First-principles data

- amorphous HfO2 with 6.7 OH per nm², reaction O-H* + Hf(MeCp)2Me(OMe) → O-Hf(MeCp)2Me* + MeOH (Hf(MeCp)2Me(OMe) = methoxo(methyl)bis(methylcyclopentadienyl)hafnium) at a full inhibitor layer of trimethoxy(propyl)silane (bound by Si(nPr)(OMe)3 + H* → SiC5H13O2* + CH4O; 2.5 per nm²), 1.19 nm² cell, gas at 10 Pa: transition-state theory on HSE06-D3(BJ)//r2SCAN+rVV10 (remark: not checked against measurements; a structure isn't fully relaxed; from a constrained structure, not a true saddle; one patch of a glass that a learned potential made; with estimated vibrations) log10(k/s⁻¹) from the adsorbed state at 250 °C -34.3
- Mo(100) (bcc, clean flat surface), surface area per cell: 159 Å²: r2SCAN (remark: not checked against measurements; the bare face reconstructs in this cell) fraction of reflected electrons with conserved in-plane wavevector 0.89, interband reflection fraction for electrons 0.38
- O vacancy with 2 added H atoms near the amorphous Al$_2$O$_3$/amorphous InGaZnO$_4$ interface, d$_{int}$ = 0.7 Å (in a-InGaZnO$_4$, from interface #2): HSE06 (remark: one site in one model; a lower structure may be missing; the passivant doesn't stay bonded at the defect; an unsure charge correction; its depth differs with its charge; not checked against measurements) energy released on binding 2 free H atoms, for E$_F$ = E$_{VBM}$ of amorphous InGaZnO$_4$ 11.34 eV, total detachment energy of 2 H to free atoms, Fermi level at midgap of amorphous InGaZnO$_4$ 8.71 eV, energy required to remove 2 H as free atoms, with E$_F$ at the CBM of amorphous InGaZnO$_4$ 6.09 eV
- hydroxylated (0001) surface of wurtzite ZnO with 5.6 bridging OH groups per nm², band of the O-H stretch of OH bonded to three Zn (one mode per cell) at the reacting site after the step O-H* + SiMe3(NMe2) → O-SiMe3* + HNMe2, cell area 1.1 nm²: PBEsol (remark: such values missed their lab check in r2SCAN+rVV10; the slab has an unscreened polarization field; the product may have lower forms) harmonic frequency 3676 cm^-1